DFT results

According to PBEsol, WSnTeSe₃ in C2/m (remark: doubtful: the cell and its end members may not have kept one structure) has a mixing enthalpy with respect to Imma WSnTe₄ and Imma WSnSe₄ of -3.147 meV atom⁻¹.